Formula  Case  Theory  Remark  Thermodynamic charge-state transition energy (0/-1) from the top of the silicon valence band [eV]
unsaturated bond on a Si atom bonded to three other Si atoms, close to the interface of Al$_{2}$O$_{3}$ on Si(001)  bottom interface Si(001)/Al$_{2}$O$_{3}$, no. 2, 0.6 Å on the Si side  TASK  one site in one model; the same calculation in HSE06 failed its lab check  0.39